Compound, Space group, System, Method, Remark, Surface formation energy [J/m2]
tetragonal Lu2FeIr5B2(100) surface, #127, -, r2SCAN, -, 2.49
trigonal Cr2B9P13(0001) surface, #156, terminated at a different atomic plane, r2SCAN, -, 1.79
tetragonal InBAs2(102) surface, #122, -, r2SCAN+rVV10, -, 0.84
Nb2Re, I4/mmm, (213) surface, r2SCAN, -, 3.10
beta′-MoO3(10-1) surface, #14, -, r2SCAN, perhaps lowered by a distortion, 0.50
orthorhombic HfSnO4(100) surface, #51, -, r2SCAN, -, 1.23
tetragonal Nb4N5(100) surface, #87, -, r2SCAN, -, 1.73
monoclinic Lu4Mn4B13C3(100) surface, #6, -, r2SCAN, -, 2.51
Bi4TeSe5, P-3m1, (01-12) surface, r2SCAN+rVV10, -, 0.42
rhombohedral CsErS2(0001) surface, #166, -, r2SCAN, -, 0.43
orthorhombic KSnCl3(011) surface, #33, -, r2SCAN+rVV10, -, 0.21
monoclinic BaZnS2(010) surface, #15, -, r2SCAN+rVV10, -, 0.41
trigonal Nb5WOs2(11-21) surface, #152, -, r2SCAN, -, 3.06
trigonal CaMn2As2(11-21) surface, #164, -, r2SCAN, -, 1.19
cubic perovskite SrVO3(210) surface, -, -, r2SCAN, -, 1.16
orthorhombic HoErOsB6(311) surface, #55, -, r2SCAN+rVV10, -, 2.82
tetragonal Na2CaRu4P4(001) surface, #139, -, r2SCAN, -, 0.30
V3WRe5Al, I4/mmm, (105) surface, r2SCAN, -, 3.59
hexagonal AuHf3N2(0001) surface, #194, -, r2SCAN, -, 1.93
orthorhombic ordered Sb2Te0.5Se2.5(010) surface, #31, -, r2SCAN+rVV10, -, 0.20
Ca7GeTe8F48, Imm2, (100) surface, r2SCAN, perhaps lowered by a distortion, 0.32
RuTeSe, P213, (201) surface, r2SCAN+rVV10, -, 1.47
orthorhombic HoErReB6(041) surface, #55, -, r2SCAN+rVV10, -, 2.72
hexagonal InTi4N3(10-10) surface, #194, -, r2SCAN, -, 1.84